First-principles data

r2SCAN+rVV10 predicts that the reaction OH* + aniline → NHPh* + H2O (surface group's replacement) on non-crystalline InGaZnO4 bearing 6.9 surface OH groups per nm² (computational cell spanning 1.16 nm^2) (remark: one patch of a glass that a learned potential made; other bonds change too) has a final length of the Ga-N bond formed in the reaction of 1.87 angstrom.

r2SCAN on HSE06 geometries gives Ir in an interstitial position (Ir_{i}) in beta-silicon nitride (charge 0, spin 1/2, about C1 symmetry, nucleus: N with 3 Si at 1.75 Å, 2.76 Å from the atom with the most spin) an e²Qq/h (¹⁴N) of -1.73 MHz and a net unpaired spin inside the atomic Voronoi polyhedron of 0.042 electrons.

r²SCAN gives a defect pair of an Al-for-Hf substitution and an Al-for-Hf substitution (AlHf–AlHf) in baddeleyite-type hafnium dioxide (M_tot = 1 μ_B at q = -1, M_tot = 0 μ_B at q = -2, metastable state at q = -1) (remark: one charge is never the lowest (negative U); from an extrapolated curve; such barriers missed their lab check, and real ones can be far lower) a nonradiative electron capture barrier in the Marcus approximation, charge state -1 before capture of 2.21 eV.

LAK ΔSCF on r2SCAN geometries predicts that an In atom (neighbours O at 2.03, 2.11, 2.13, 2.18 and 2.19 Å; nearest metal Ga at 3.18 Å; 2.44 Å from the defect) at an O vacancy (charge +2; the missing O was bonded to 2 In and 2 Ga; nearest metals Ga at 2.3 Å, In at 2.4 Å, Ga at 2.4 Å, In at 2.4 Å and Ga at 3.3 Å) in amorphous InGaO_x (In/Ga = 1/2) (remark: not checked against measurements; a learned potential made the glass; without the cell's charged background, about 0.2 eV higher per unit of positive charge) has an indium 3d core-level binding energy minus its mean value in the film without defects of 0.09 eV.

r2SCAN+rVV10 gives the reaction O-TaCl4* + H2O → O-TaCl3(OH)* + HCl (co-reactant's ligand exchange; following O-H* + TaCl5 → O-TaCl4* + HCl; the grafted Ta is bonded to two O of the surface; one surface proton has also moved) on hydroxylated (0001) surface of hexagonal La2O3 with 10.0 OH groups per nm² (1.20 nm² simulation cell) a Ta–O distance for the bond formed in the reaction, in the product of 1.93 angstrom.

GGA-PBEsol gives the band of the symmetric C-H stretch of CH3 bonded to C (6 modes per cell) at the reacting site after the step O-H* + Hf(NEt2)4 → O-Hf(NEt2)3* + HNEt2 on α-cristobalite SiO2(101) slab bearing 4.9 single silanols (≡Si-OH) per square nanometer of surface (slab model with a cell area of 1.6 nm²) (remark: such values missed their lab check in r2SCAN+rVV10; the product may have lower forms) an intensity-weighted band center in the harmonic approximation of 2948 cm-1.

HSE predicts that V_O + N near the interface of a-Al2O3 on bixbyite In2O3(001) (z = 1.2 Å into amorphous Al2O3, with z = 0 at interface 1) (remark: one site in one model; the passivant doesn't stay bonded at the defect; includes a wider rearrangement of the stack; this method missed its lab check) has a thermodynamic charge transition level ε(+5/+4) above the valence-band maximum of bixbyite In2O3 of 1.29 eV.

DD-RSH-CAM predicts that Ir on Hf's site in 1T-HfS2 (P-3m1) has a zero-phonon line energy E_ZPL for capture of an electron by the defect with charge 0 of 1.81 eV, a reorganization energy for electron capture by the q = 0 defect of 0.32 eV, an average phonon energy ⟨ħω⟩ for electron trapping at a defect of charge 0 of 32 meV, a lower bound on the Huang–Rhys factor S for electron capture in charge state 0 of 10.0, a classical electron capture barrier ΔEb (initial charge 0) of 1.71 eV and a luminescence band maximum for radiative capture of an electron by the defect with charge 0 of 1.48 eV.

r²SCAN gives Bi on Ge's site next to N on Ge's site in diamond-cubic Ge (Fd-3m) (at the measured lattice, charge 0, atom: Ge with 1 N at 1.95 Å and 3 Ge at 2.44 to 2.54 Å, 2.0 Å from the defect) a ground-state partial charge on germanium from Bader analysis of 0.48 e and a Bader charge difference Δq of Ge (defective minus pristine crystal) of 0.48 e.

B2GP-PLYP-D3(BJ)//ωB97X-D3(BJ) gives gaseous Ni(PH3) (name: (phosphine)nickel) (remark: not checked against measurements; the double hybrid and the other functionals disagree) an adiabatic electron affinity (anion is a weakly bound complex of fragments) of -0.84 eV.

one-shot HSE06 on r2SCAN+rVV10 orbitals and geometries predicts that a slab model of the orthorhombic Pbcn Hf0.5Zr0.5O2 (111) surface (free-standing, 5 cation layers) (indexed with a = 4.9 Å, b = 5.7 Å, c = 5.2 Å, alternating Hf/Zr planes, -1.5% in-plane biaxial strain, unpassivated) (remark: not checked against measurements; it may have no barrier to the lower form; only metastable; the k-mesh can miss a band edge) has an electron affinity from the bulk CBM at the positive polar surface of 1.97 eV and an EA (bulk band edge, negative polar face) of 1.86 eV.

RPBE predicts that an O vacancy near the interface of amorphous SiO2 on monolayer MoS2 (2.5 Å into the amorphous SiO2 from interface 1, total charge 0, reaction: Si-Si + NH3 → Si-NH2 + H-Si) (remark: one path at one site in one model; not checked against measurements) has a relative energy of the initial state (zero: separated neutral site and NH3 gas molecule) of -0.51 eV, a TS energy referenced to the separated reactants, neutral site and gas-phase NH3 of 1.10 eV and a ΔEFS vs. neutral site + NH3(g) of -1.38 eV.

TASK predicts that V_As near the interface of coherently strained In0.5Ga0.5As on InP(001) (9.6 Å deep in In0.5Ga0.5As from interface 2, site coordinated by 2 Ga and 2 In) (remark: one site in one model; the defect moves or rebonds away from this site; not converged with the cell's size; the same calculation in HSE06 missed its lab check) has an effective correlation energy U_eff at charge state -2 of -0.16 eV.

HSE06 ΔSCF on r2SCAN geometries predicts that a defect pair of a Si-for-B substitution and a S-for-N substitution (SiB–SN) in boron nitride (F-43m) (charge 0, atom: S with 3 B at 1.78 to 1.79 Å and 1 Si at 2.12 Å, part of the defect) (remark: such values missed their lab check, which had only other elements) has a S 2p BE shift referenced to the sulfur-on-nitrogen defect with charge +1 of -1.29 eV.

r2SCAN+rVV10 gives a free-standing (011) slab of polar orthorhombic (Pca21) ZrO2 with 8 cation layers (polar axis along c, 1 H2O adsorbed on each surface and 1 H⁺ transferred from the positive to the negative surface per 38 Å² cell) (remark: not checked against measurements; the bare film is only metastable; sensitive to the arrangement of H) an ionization potential change ΔI compared with the bare slab (bulk valence band top to vacuum level, both faces averaged) of 1.00 eV.

r2SCAN+rVV10 predicts that the band of the Si-H stretch of SiH bonded to three Si (one mode per cell) at the reacting site before the step H* + H* → H2(g) (at neighbouring atoms of two dimers in one row (Si-H and Sn-H)) on H-terminated Si(001)-(2×1) (slab model with a cell area of 2.4 nm²) has a mean length of the bonds involved in the stretch of 1.493 angstrom and a Cartesian harmonic force constant k coupling the two atoms along their bond of 16.1 eV/Å².